{"formula": "amorphous Al2O3 layer between (001)-oriented TaN electrodes", "case": "model's 19 Ta atoms bonded to five N and one O in the electrode in a stack", "xc": "PBEsol on r²SCAN geometries", "remark": "atoms' shifts narrowly missed their lab check; one small model of the interface; the stack has a lower, rebuilt form", "mean initial-state Ta 4f binding-energy shift (relative to the mean line inside the electrode) [eV]": 0.08, "lowest initial-state Ta 4f binding-energy shift (relative to the mean line inside the electrode) [eV]": -0.16, "highest initial-state Ta 4f binding-energy shift (relative to the mean line inside the electrode) [eV]": 0.44}